{"formula": "BiSb3S6", "sg": "P21/m", "xc": "hybrid DFT (HSE06)", "calculated Eg [eV]": 1.82}